{"compound": "clean (-111) face of m-HfO2", "system": "reaction TaCl5 → TaCl4* + Cl* (dissociative adsorption), 1.31 nm² surface cell", "method": "RPBE//r2SCAN+rVV10", "remark": "r2SCAN+rVV10 missed its lab check on barriers", "energy barrier relative to the adsorbed reactants [eV]": 0.50, "E_TS relative to the separated reactants [eV]": -0.77, "E_a (reverse) [eV]": 0.31}
{"compound": "alpha-cristobalite SiO2 (101) surface, single silanol coverage 4.9 /nm²", "system": "reaction O-WF5* + BH3 → O-WHF4* + BH2F (ligand swap with a co-reactant; following O-H* + WF6 → O-WF5* + HF; the grafted W is bonded to one O of the surface), surface cell area 1.63 nm²", "method": "r2SCAN+rVV10", "remark": "not checked against measurements; a higher saddle may lie on the way; a lower path may exist", "activation barrier relative to the adsorbed state [eV]": 0.85, "transition state energy with respect to the isolated reactants [eV]": -0.07, "reverse barrier relative to an intermediate state [eV]": 0.49, "effective energy barrier including the desorption step (largest climb from any state to any later state) [eV]": 1.14}